Calculated properties

Calculations on the interchange of one Al atom and one Co atom in SrCo<sub>2</sub>Al<sub>9</sub> in P6/mmm (charge: 0) with DFT (r2SCAN) yield a defect formation energy E<sub>form</sub> of a closely spaced antisite pair of 3.67 eV.